Computed values

| compound | symmetry | case | method | remark | result |
|---|---|---|---|---|---|
| SrYAuSe3 (strontium yttrium gold selenide) | P2_1/m, No. 11 | (010) surface plane, 10.2 Å film | HSE06 | - | ionization potential 5.8 eV |
| ScPdP (scandium palladium phosphide) | P-62m, No. 189 | - | PBEsol | - | volume 15 Å³ per atom |
| Sr-Au-Zn compound SrAu4Zn6 | P-6m2, No. 187 | cadmium incorporated on the gold sublattice (9-fold site), 25% Cd | r2SCAN+SOC | - | density of states within about 0.4 eV of the Fermi level 0.335 states/eV per atom |
| MgAg2Cu | - | (100) film, about 10 Å thick ({110} on the underlying tetragonal axes) | HSE06 | - | density of states within about 0.2 eV of the Fermi level 0.290 states/eV per atom |
| Sr2ZnPAs | Cmc21 | (100) surface, 6.3 Å film | PBEsol | - | mean distance to the nearest neighbour 2.619 Å; distance between the film's outermost nuclei 4.537 Å; shortest distance between two atoms 2.286 Å |
| Cu3N | Pm-3m | Cr substituting for Cu, 4.17% Cr | r2SCAN | - | lattice constant a 3.800 Å; mean distance from the doped site to its 2 nearest neighbours 1.984 Å; change in volume per atom 0.962 % |
| Cu2InAlS2Se2 | C2, No. 5 | arsenic incorporated on the selenium sublattice, 1 in 10 | HSE12s | - | calculated widest gap near the Fermi level 1.068 eV; calculated gap between filled and empty levels 0.511 eV; net spin moment of the cell 1 μB; largest spin moment on one atom 0.223 μB |
| In7As6Sb | P1, No. 1 | tellurium incorporated on the arsenic sublattice (site 5 of 6), 1 in 12 | PET-OMat-S (machine-learned potential) | - | substitution energy -0.2 eV |
| Rh-Ni compound Rh3Ni4 | I4/mmm, No. 139 | - | r2SCAN+rVV10 | - | density of states within about 0.2 eV of the Fermi level 1.008 states/eV per atom; spin polarisation near the Fermi level -43.59 %; largest spin moment on one atom 0.940 μB |
| Sr-Mg-Zn compound Sr2MgZn | - | slab model of the (110) surface, about 8 Å thick, with In for the outermost Mg | LDA | doubtful | density of states within about 0.2 eV of the Fermi level 0.951 states/eV per atom |
| Ga-Al compound GaAl5 | P-3m1, No. 164 | neutral vacant gallium site, 24-atom cell, Ga-rich | r2SCAN | - | formation energy 0.0 eV |
| Ga4Al2AsSb5 | P1 | Sn substituting for Ga (next to 4 Sb), 1 in 12 | LDA | doubtful | substitution energy 1.0 eV |